Calculated properties

| crystal | case | functional | remark | stable charge with the Fermi level at the VBM of amorphous InGaZnO4 [e] | stable charge with the Fermi level at the CBM of amorphous InGaZnO4 [e] |
|---|---|---|---|---|---|
| Al_Ga near the a-Al₂O₃/a-InGaZnO₄ interface | 2.2 Å into the amorphous InGaZnO4 from interface 1 | r2SCAN | one site in one model; shallow levels aren't counted; includes a wider rearrangement of the stack | 2 | 0.00 |
| V_O + H near the interface of a-SiO₂ on a-InGaZnO₄ | 5.6 Å into the amorphous SiO2 from interface 1 | TASK | one site in one model; shallow levels aren't counted; the passivant doesn't stay bonded at the defect; its depth differs with its charge | 3 | 1 |